[rev-vdW-DF2] single Nb-for-Ti substitution 4.7 Å under the terminating Si plane of C54 TiSi2(111), axes chosen so that a < b < c (remark: the clean surface is partly reconstructed; run without spin, though it may be magnetic): d_min(Nb–Ti) = 3.18 Å
[r²SCAN+rVV10] Ru(0001) + 1/4 ML O (hcp hollows, 2×2), gain peak (mostly the C-H stretch of CH3 bonded to N; the highest in wavenumber of 3 such) in the infrared difference spectrum (after less before, reacting groups only, field normal to the surface, 20 cm-1 line width) of the step Ti(NMe2)4 → Ti(NMe2)3* + NMe2*, lateral cell size 1.0 nm² (remark: not checked against measurements; the product may have lower forms): height-matched single-line IR intensity gained per simulation cell = 59 km/mol
[r2SCAN] amorphous In-Zn oxide (In:Zn = 5:1), In atom (bonded to 6 O; 3.92 Å from the defect) at an O vacancy holding one H (charge +1; as H on metal; the missing O was bonded to 3 In; nearest metals In at 1.9 Å, In at 2.0 Å, In at 2.1 Å, Zn at 3.5 Å and In at 3.5 Å) (remark: not checked against measurements; a learned potential made the glass; without the cell's charged background, about 0.2 eV higher per unit of positive charge; with the core hole its sign may differ): initial-state chemical shift of the In 1s binding energy from its mean in the defect-free film = -0.27 eV, initial-state indium 1s core-electron binding energy minus that of the same atom without the defect = -0.31 eV
[DD-PBE0 on HSE06 geometries] wurtzite AlN, vacancy–scandium complex (VAl–ScAl), charge 0, spin 3/2, about Cs symmetry, nucleus: Al with 4 N at 1.87 to 1.89 Å, 1.87 Å from the atom with the most spin, mean of 2 alike, the higher in isotropic coupling's size of 2 such (remark: the isotropic part lacks core polarization): isotropic component of the aluminum-27 hyperfine interaction = -9.01 MHz, axial part b of the aluminum-27 hyperfine interaction (A∥ = A_iso + 2b) = 0.35 MHz
[HSE06 on r²SCAN geometries] amorphous InGaZnO_x (In/Ga/Zn molar ratio 3/2/1), Ga atom (bonded to 5 O at 1.86 to 2.20 Å), quenched structure 8, no defects (remark: such values missed their lab check; a learned potential made the glass; the sign means little, as η is near 1): C_Q(⁷¹Ga) = -3.3 MHz
[r²SCAN on HSE06 geometries] monoclinic Ga2O3, magnesium–carbon complex (MgGa–CO), charge +2, spin 1/2, on the O site with 3 Ga at a mean 1.91 Å and the Ga site with 6 O at a mean 2.00 Å, about C1 symmetry, nucleus: C with 2 O at 1.37 to 1.40 Å and 1 Ga at 2.01 Å, part of the defect and with the most spin (remark: in a test radical the isotropic part was over 25% off the all-electron value): isotropic HFCC for ¹³C = 191 MHz, dipolar part of the ¹³C hyperfine interaction, (A∥ − A_iso)/2 = 73.2 MHz
[r²SCAN+rVV10 on rescaled rev-vdW-DF2 geometries] single Sn_Si defect in the first atomic layer of Ti5Si3(0001) (Si/Ti termination) (remark: the same calculation in rev-vdW-DF2 missed its lab check on pure metals; the slab may have a lower magnetic state): Sn-for-Si substitution energy vs. α-Sn(s) and Si(s) = 0.30 eV, energy of the impurity at this site relative to the same kind of site 5.1 Å deep (negative means more stable here) = -1.20 eV
[r²SCAN+rVV10] hydroxylated (0001) surface of α-Al2O3 with a bridging OH density of 15.3 nm⁻², reaction O-AlEt2* + OH → O-AlEt(OH)* + Et (ligand's substitution by a radical; following O-H* + AlEt3 → O-AlEt2* + C2H6; the grafted Al is bonded to one O and one OH of the surface), 1.37 nm² slab cell (remark: not checked against measurements): E(separated products) − E(separated reactants) = -2.62 eV
[ωB97M-V/SMD//B3LYP-D4] third transition state in the aqueous cleavage of the In-O bond of In(OH)2(H2O)-OSi(OH)3 (a cluster model of a silicate of In) by HF with H3O⁺, 3 further explicit waters, etchant at 1 mol/L, its parts already together, a path on which the metal first binds the new group; at this point: In-O breaks: Wiberg bond index of the In–O bond to the leaving group = 0.14, charge of the central In in Knizia's intrinsic atomic orbital scheme = 1.62 e, net atomic charge of the leaving O from IAO population analysis = -0.88 e
[r2SCAN] amorphous In-Zn oxide (In:Zn = 1:5), O atom (bonded to 4 Zn; 3.53 Å from the defect) at an O vacancy (charge +2; the missing O was bonded to 4 Zn; nearest metals Zn at 1.9 Å, Zn at 2.2 Å, Zn at 2.5 Å, Zn at 2.5 Å and Zn at 3.3 Å) (remark: not checked against measurements; a learned potential made the glass; without the cell's charged background, about 0.2 eV higher per unit of positive charge; with the core hole its sign may differ): initial-state chemical shift of the O 1s binding energy from its mean in the defect-free film = 0.47 eV, initial-state oxygen 1s core-electron binding energy minus that of the same atom without the defect = 0.13 eV
[TASK on r²SCAN+rVV10 geometries] short-circuited oxide capacitor of tetragonal PbTiO3 (001) (P4mm) on SrRuO3(001) and under SrMoO3(001), both electrodes with SrO termination, 17 cation planes thick, ending in TiO2, cubic perovskite SrRuO3 and cubic perovskite SrMoO3 strained to fit the film, abrupt single-domain model, polarized away from the top interface, reached by spontaneous reversal from the opposite polarity (remark: the same calculation in HSE06 missed its lab check; carriers spilled into the film in r2SCAN+rVV10, so barriers and fields reflect a pinned band edge, not the interface): n-type Schottky barrier with polarisation pointing away from the interface = 0.96 eV, n-type SBH (polarization into the interface) = -0.34 eV, Φp (P pointing away from the interface) = 1.52 eV, Φp (P pointing toward the interface) = 2.82 eV
[ωB97M-V//ωB97X-D3(BJ)] abstraction reaction O + Cu(acac)2 → OH + Cu(CH3C(O)CHC(CH2)O)(acac) (gas phase), acac: acetylacetonate (remark: this method missed its lab check on activation energies): Δ‡H at 298 K (quartet path, vs. separated reactants) = 18.7 kJ/mol
[HSE06 + one-dimensional multiphonon theory] rutile GeO2, rhodium-on-germanium substitution (RhGe), spin-polarized, total moment 2 μB at charge state +1 and 1 μB at charge state 0 (remark: other routes probably dominate; such values missed their lab check badly, and real capture can be far faster): direct non-radiative multiphonon capture cross-section for holes at room temperature, defect initially in charge state 0 = 5.4e-20 cm², direct non-radiative multiphonon capture cross-section for holes at 150 K, defect initially in charge state 0 = 8e-20 cm², direct non-radiative multiphonon capture cross-section for holes at 450 K, defect initially in charge state 0 = 4.1e-20 cm², Cp (300 K, direct multiphonon capture, defect charge q = 0 before capture) = 5.6e-13 cm³/s, Ea of the hole-capture cross-section σp(T) around 300 K (initial charge state q = 0) = -0.02 eV
[HSE06] HfZrO4 (space group Pc), hydrogen–fluorine complex (H_i–F_O), O site, 1 Hf + 2 Zr neighbours at a mean 2.11 Å, net moment 1 μB at charge +1 and 0 μB at charge 0, metastable form at charge 0 (remark: one charge is never the lowest (negative U); the host also self-traps holes; such energies were too low in their lab check): photon energy of vertical emission on hole capture at charge 0, if radiative = 3.88 eV
[r2SCAN] amorphous In-Ga-O with In:Ga = 1:5, O atom (bonded to 1 In and 2 Ga; 3.58 Å from the defect) at an O vacancy holding two H (charge 0; as two H on metals; the missing O was bonded to 1 In and 2 Ga; nearest metals Ga at 1.6 Å, Ga at 2.1 Å, In at 2.4 Å, Ga at 3.2 Å and Ga at 3.6 Å) (remark: such values missed their lab check; a learned potential made the glass): NQCC C_Q for ¹⁷O = 4.94 MHz, quadrupolar asymmetry parameter ηQ = 0.50
[r²SCAN+rVV10] (0001) LaF3 surface, ligand transfer F* + SiBr(CH3)3 → Br* + SiF(CH3)3, which hands Br to a top La atom (originally bonded to 9 F), lateral cell area of 1.33 nm² (remark: not checked against measurements): ΔE_min of the bound states found relative to the separated reactants = -1.46 eV, ΔE_rxn from the most strongly bound state found to the separated products = 0.80 eV